DFT results

Mg$_{4}$Se$_{3}$O$_{5}$ [R3] | MS2 (remark: doubtful: it includes the strain energy of another functional's geometry) | energy of mixing from MgO2 and MgSe2 in the Pa-3 structure: 108.7 meV/atom
Mg4Se7O [R3] | DFT-LDA (remark: doubtful: it includes the strain energy of another functional's geometry) | energy of mixing from MgO2 and MgSe2 in the Pa-3 structure: 39.03 meV/atom